Computed values

Calculations on the reaction Ru(C2H5)Cp(CO)2* → Ru(CH3CH)Cp(CO)2* + H* on Ru(0001) precovered with 10.1 O per nm² (periodic surface cell of 1.59 square nanometres) with rev-vdW-DF2 (remark: the barrier may be too high, as the path starts above the reactants' lowest state) yield a C-H distance in the transition state (breaking bond) of 1.52 Å, a magnitude of the transition state's imaginary frequency (rigid slab) of 757 cm-1, a net Bader charge on the adsorbate in the transition state of -0.17 e and a zero-point correction to the forward barrier of -0.15 eV.
With rev-vdW-DF2, we obtain for the reaction CH2C* + O* → CHC* + OH* on the Ir(111) surface a C-H distance in the transition state (breaking bond) of 1.45 Å, a H-O distance in the transition state (forming bond) of 1.18 Å, a magnitude of the transition state's imaginary frequency (rigid slab) of 1315 cm-1, a net Bader charge on the adsorbate in the transition state of -0.93 e and a zero-point correction to the forward barrier of -0.17 eV.
With rev-vdW-DF2, we obtain for the bond scission of adsorbed CH3C(CH3)NH2 that gives CH3C(CH2)NH2* and H* on rhodium (111) a C-H distance in the transition state (breaking bond) of 1.45 Å, a magnitude of the transition state's imaginary frequency (rigid slab) of 851 cm-1, a net Bader charge on the adsorbate in the transition state of 0.05 e and a zero-point correction to the forward barrier of -0.15 eV.
With rev-vdW-DF2, we obtain for the bond scission of adsorbed CH3CH2CH3 that gives CH3CH2CH2* and H* on molybdenum (110) a C-H distance in the transition state (breaking bond) of 1.43 Å, a magnitude of the transition state's imaginary frequency (rigid slab) of 1087 cm-1, a net Bader charge on the adsorbate in the transition state of -0.37 e and a zero-point correction to the forward barrier of -0.17 eV.